DFT results

Ba3Au2Ga4 (C2/m) | DFT (r2SCAN) | width of the hyperbolic region: 0.00 eV | average interband contribution to Im(ε) in the 800–2500 nm range: 29
YZrCu (#129) | DFT (r2SCAN) | width of the hyperbolic region: 0.00 eV | average interband contribution to Im(ε) in the 800–2500 nm range: 33
BaSrIrO₄ (#107) | DFT (r2SCAN) | width of the hyperbolic region: 0.91 eV | average interband contribution to Im(ε) in the 800–2500 nm range: 0.18
Pt₂FeAl (#123) | DFT (r2SCAN) | width of the hyperbolic region: 0.00 eV | average interband contribution to Im(ε) in the 800–2500 nm range: 42
SrRhIrGa2 (I-4m2) | DFT (r2SCAN) | width of the hyperbolic region: 0.00 eV | average interband contribution to Im(ε) in the 800–2500 nm range: 34
Ca2Rh3Al (R-3m) | DFT (r2SCAN) | width of the hyperbolic region: 0.00 eV | average interband contribution to Im(ε) in the 800–2500 nm range: 41
CaYZn₄ (#71) | DFT (r2SCAN) | width of the hyperbolic region: 0.00 eV | average interband contribution to Im(ε) in the 800–2500 nm range: 46
AgIn₄ (#87) | DFT (r2SCAN) | width of the hyperbolic region: 0.00 eV | average interband contribution to Im(ε) in the 800–2500 nm range: 67
Y₃MgCuAu₂In₂ (#38) | DFT (r2SCAN) | width of the hyperbolic region: 0.00 eV | average interband contribution to Im(ε) in the 800–2500 nm range: 32
AgTiS2 (P63/mmc) | DFT (r2SCAN) | width of the hyperbolic region: 0.00 eV | average interband contribution to Im(ε) in the 800–2500 nm range: 10
Ho2Au (Pnma) | DFT (r2SCAN) | width of the hyperbolic region: 0.00 eV | average interband contribution to Im(ε) in the 800–2500 nm range: 27
Ca₂Cu₂Sn (#15) | DFT (r2SCAN) | width of the hyperbolic region: 0.00 eV | average interband contribution to Im(ε) in the 800–2500 nm range: 42